r²SCAN run on trigonal Ba5Pt2O9 (space group P321) finished: bulk modulus B_0 = 85 GPa
r²SCAN run on Y3Cu4Ag2 (space group C2/m) finished: ⟨q_Bader⟩(Y) = 1.68 e, ⟨q_Bader⟩(Cu) = -0.77 e, ⟨q_Bader⟩(Ag) = -0.98 e
r²SCAN run on orthorhombic Eu3Ga5 (space group Cmcm) finished: density of states at the Fermi level = 0.54 per eV per atom
r²SCAN run on tetragonal Cu2MgMnS4 (space group I-42m) finished: η of the EFG at Mn = 0.00, absolute value of eQV_zz/h at the manganese nucleus = 11.1 MHz, highest Mn NQR frequency = 3.34 MHz, sulfur electric field gradient (V_zz) = -4.07 ×10²¹ V/m², η of the EFG at S = 0.10, absolute value of eQV_zz/h at the sulfur nucleus = 6.83 MHz